RPBE on r2SCAN geometries run on F-modified H-Si(111) (originally one H on each top Si, 2.6 F/nm² in place of H), recoil ejection of SiF from the surface, COM kick to SiF along the outward normal, 3 Si-Si bonds to slab, group's Si at depth 1.62 Å from topmost atom, A_cell = 1.15 nm², T = 0 K (remark: the same calculation in r2SCAN missed its lab check on differences between elements' cohesive energies) finished: energy required to fully detach neutral SiF without re-optimisation of either fragment = 5.37 eV